Computed values

SiCl4 on the (111) surface of iridium by r2SCAN+rVV10//rev-vdW-DF2 (remark: the same calculation in rev-vdW-DF2 missed its lab check) → binding energy to the surface (negative if bound) -0.65 eV, E_f [HCl(g)/SiH4(g)/H2(g) reference] -3.97 eV
α-quartz silica, As–C defect pair (AsSi–CO), net charge -1 e by DFT-r2SCAN (remark: such values missed their lab check) → initial-state shift in O 1s core-electron binding energy (ΔCEBE) from its perfect-crystal value, for a single atom 3.6 Å from the defect center -0.88 eV, oxygen 1s initial-state core-level shift (CLS) in binding energy with respect to the pristine crystal, for the one atom with the lower value among 2 inequivalent types 3.7 Å from the center of the defect -0.86 eV, O 1s BE(defective) − BE(pristine), initial state only, single atom, higher-valued of 2 kinds of site at 3.7 Å from the defect centre -0.75 eV, initial-state shift in O 1s core-electron binding energy (ΔCEBE) from its perfect-crystal value, for a single atom 3.9 Å from the defect center -0.85 eV
amorphous-phase Ga2O3, O atom (bonded to 3 Ga at 1.80 to 1.96 Å), defect-free quenched configuration #2 by LAK on r2SCAN geometries (remark: such values missed their lab check; a learned potential made the glass) → ¹⁷O quadrupole coupling C_Q (eQV_zz/h) 4.58 MHz
H at an interstitial site in amorphous In-Zn oxide (In:Zn = 1:2 at. ratio), 156-atom supercell, sample 7 by DFT-HSE06 (remark: a learned potential made the glass; the activation energy is too high, to judge by measurements; a lower path may be missing) → migration energy for long-range transport measured from the global-minimum site, charge state +1 1.30 eV
cubic GePtSr [P2_13], r2SCAN-relaxed structure by LAK + Boltzmann transport with a constant relaxation time (remark: the same calculation in r2SCAN missed its lab check on Hall coefficients for a constant mean free path) → ordinary R_H at 295 K (low-field limit, negative if electron-like) 12.5 ×10⁻¹⁰ m³/C
gas-phase reaction AlH2F → AlH2 + F by ωB97M-V//PBE0-D3(BJ) (remark: not checked against measurements) → 298 K enthalpy of reaction 664.6 kJ mol⁻¹
antipolar orthorhombic (Pbca) ZrO2 with In on 3.12% of the cation sites and Nb on 3.12% of the cation sites, stress-free, one quasi-random Zr30InNbO64 cell by r2SCAN+rVV10 → average Bader charge per In atom 2.04 e, average Bader charge per Zr atom 2.69 e, average Bader charge per Nb atom 2.88 e, average Bader charge per O atom -1.34 e
gaseous AlCl(NEt2), name: chloro(diethylamido)aluminium by ωB97X-D3(BJ) → Al-Cl internuclear distance 2.124 angstrom, Al-N internuclear distance 1.783 angstrom, Cl–Al–N angle 115 °
a-InGaZnO4 (low density, 5.53 g/cc), Ga atom (bonded to 4 O; 2.66 Å from the defect) at an O vacancy holding one H (charge +1; as H on metal; the missing O was bonded to 1 In, 1 Ga and 1 Zn; nearest metals Zn at 1.9 Å, In at 2.1 Å, Ga at 2.7 Å, Zn at 3.4 Å and Zn at 3.4 Å) by DFT-r2SCAN (remark: not checked against measurements; a learned potential made the glass; includes a lasting rearrangement of the glass; without the cell's charged background, about 0.2 eV higher per unit of positive charge; with the core hole its sign may differ) → initial-state chemical shift of the Ga 1s binding energy from its mean in the defect-free film 0.28 eV, initial-state Ga 1s core-level binding energy shift relative to the same atom in the defect-free structure 0.23 eV
a-InGaZnO (In:Ga:Zn = 5:1:3), O atom (bonded to 1 In, 1 Ga and 2 Zn; 3.58 Å from the defect) at interstitial H (charge -1; as a hydroxyl; nearest metals In at 2.4 Å, In at 2.6 Å, In at 2.6 Å, Ga at 2.7 Å and In at 3.0 Å) by DFT-r2SCAN (remark: not checked against measurements; a learned potential made the glass; the structure isn't a minimum in HSE06; it may ionize in a larger cell; metals trap two of the electrons, and in HSE06 such forms are almost never as stable as charge +1; without the cell's charged background, about 0.2 eV higher per unit of positive charge; with the core hole its sign may differ) → initial-state chemical shift of the O 1s binding energy from its mean in the defect-free film -0.06 eV, initial-state O 1s core-level binding energy shift relative to the same atom in the defect-free structure 0.03 eV
PbTiO3 crystallized in a perovskite lattice, (001) film at +3% biaxial strain, space group Pmc21, pseudocubic axes a ≤ b by PBEsol on r2SCAN+rVV10 geometries (remark: this method missed its lab check; functionals give different space groups) → a-axis high-frequency permittivity ε_∞ 6.91, high-frequency dielectric constant along b 6.91, high-frequency dielectric constant along c 7.35
gas-phase reaction Mg(OiPr)2 + H2O → Mg(OH)(OiPr) + iPrOH by ωB97M(2)//PBE0-D3(BJ) (remark: not checked against measurements; the saddle lies below the separated products; the reactants first form a complex; the barrier from the reactants' complex may be much higher) → one-step activation enthalpy at 298 K relative to the separated reactants -79.5 kJ mol⁻¹
the second intermediate in the aqueous cleavage of the In-P bond of In(OH)2(H2O)-PH2 (a cluster model of InP) by HF, no further explicit waters, etchant at 1 mol/L, a path on which the metal first binds the new group; at this point: with the bond whole and a new group other than water on the metal by B3LYP-D4/C-PCM → In–P distance to the leaving group 2.715 angstrom, new In–F bond length 2.062 angstrom, angle between the newly bound group and the leaving group at the reaction center 89 °
(110)-oriented silicon with hydrogen surface termination outside the reaction site, band of the Si-Cl stretch of Cl bonded to Si (mixed with the motion of the slab's own bonds; one mode per cell) at the reacting site after the step SiH3Cl(g) → SiH3* + Cl* (at two bonded surface atoms (bare Si and bare Si)), supercell cross-section 1.3 nm² by rev-vdW-DF2 (remark: not checked against measurements; the product may have lower forms) → out-of-plane IR intensity per cell 4.7 km/mol
a-In-Ga-O (cation ratio In:Ga = 1:1), O atom (bonded to 1 In and 2 Ga; 2.70 Å from the defect) at an O vacancy holding two H (charge +2; as one H on metal and a hydroxyl; the missing O was bonded to 2 In and 1 Ga; nearest metals Ga at 1.9 Å, In at 2.3 Å, In at 2.3 Å, Ga at 3.6 Å and In at 3.7 Å) by DFT-r2SCAN (remark: not checked against measurements; a learned potential made the glass; without the cell's charged background, about 0.2 eV higher per unit of positive charge; with the core hole its sign may differ) → initial-state chemical shift of the O 1s binding energy from its mean in the defect-free film 0.81 eV, initial-state O 1s core-level binding energy shift relative to the same atom in the defect-free structure 0.56 eV
molybdenum impurity at the CSL Σ9 (221)[1-10] symmetric tilt boundary in fcc copper, X_Cu substitutional at the GB, distance to GB plane 1.6 Å, one X atom per 0.77 nm² by DFT-r2SCAN (remark: this method missed its lab check) → solute binding energy relative to a substitutional site in bulk Cu, negative if bound -0.15 eV
overlayer of CH3CH(CH3)O on the TiSi2(131) slab terminated by both Si and Ti atoms (Strukturbericht C54, bulk axes a < b < c), cell cross-section 1.11 nm^2 by optB88-vdW//rev-vdW-DF2 (remark: not checked against measurements; a forced packing, past saturation) → average formation energy per adsorbate at a coverage of 6.3 nm⁻², relative to gas-phase CH4, H2O and H2 1.18 eV
COOH on the Sc/Si-terminated ScSi(010) surface (c < a < b setting) by rev-vdW-DF2 (remark: the program warned about an electronic state) → Bader charge on the adsorbate (net) -0.79 e, work function shift on adsorption at 1 adsorbate per 1.16 nm² 0.15 eV, largest harmonic frequency of the adsorbed species 3395 cm-1
gas-phase reaction Zr(SiH3)(NMe2)3 → Zr(SiH3)(NMe2)2 + NMe2 by ωB97M-V//PBE0-D3(BJ) (remark: not checked against measurements) → bond dissociation enthalpy at 298 K 394.7 kJ mol⁻¹, Gibbs free energy change of the reaction at 298 K and 1 bar 331 kJ mol⁻¹, Gibbs free energy change of the reaction at 500 K and 1 bar 287 kJ mol⁻¹, Gibbs free energy change of the reaction at 700 K and 1 bar 245 kJ mol⁻¹
tetragonal ordered Ge0.25Si0.75 [P-4m2], Er-for-Si substitution (ErSi), ordered alloy, host site 2g (neighbors: 2 × Si, 2 × Ge, ⟨d⟩ = 2.38 Å) by DFT-HSE06 (remark: a charge may not be stable; this method missed its lab check on levels) → zero-phonon energy for electron capture at a centre of charge 0 0.66 eV
Mg-doped wurtzite ZnO with Mg on 50% of cation sites, (0001)-oriented film at -3% biaxial strain, single Zn24Mg24O48 special quasirandom structure, monodomain by DFT-PBEsol (remark: not checked against measurements) → elastic stiffness C11 207 GPa, elastic stiffness C12 125 GPa, elastic stiffness C13 106 GPa, elastic stiffness C33 241 GPa, elastic stiffness C44 34 GPa
hydroxylated monoclinic HfO2(-111) surface with 2.3 terminal and 2.3 bridging OH groups per nm², reaction Hf(NMe2)4 → Hf(NMe2)3* + NMe2* (with further changes of bonds; Hf(NMe2)4 = tetrakis(dimethylamido)hafnium), simulation cell cross-section 1.31 nm² by r2SCAN+rVV10 → q_Bader of the reacting O atom at the transition state -1.31 e, q_Bader of the reacting N atom at the transition state -1.24 e
a-In-Ga-O (cation ratio In:Ga = 1:2), In atom (neighbours O at 2.10, 2.16, 2.18, 2.21, 2.23 and 2.45 Å; nearest metal Ga at 3.18 Å; 4.3 Å from the defect) at an O vacancy (charge +1; the missing O was bonded to 1 In and 2 Ga; nearest metals Ga at 1.8 Å, Ga at 2.0 Å, In at 2.3 Å, In at 3.3 Å and Ga at 3.5 Å) by HSE06 on r2SCAN geometries (remark: not checked against measurements; a learned potential made the glass; it may ionize in a larger cell; this method's Ga and In couplings were 30 to 70% too small in two measured radicals; the isotropic part lacks core polarization; this form is never the stable one in HSE06) → isotropic hyperfine interaction with the indium-115 nucleus 124 MHz, ¹¹⁵In A-tensor principal value (smallest by absolute value) 122 MHz, principal ¹¹⁵In hyperfine coupling constant of intermediate magnitude 122 MHz, A_max(¹¹⁵In) (hyperfine principal value of largest magnitude) 128 MHz
gas-phase reaction ScCp3 + NH3 → ScCp2(NH2) + CpH by PBE0-D3(BJ) (remark: not checked against measurements; the saddle lies below the separated products; the barrier from the reactants' complex may be much higher) → one-step activation enthalpy at 298 K relative to the separated reactants 16.0 kJ mol⁻¹, ΔS‡ (298 K, 1 bar), one step, relative to separated reactants -142 J/(mol K)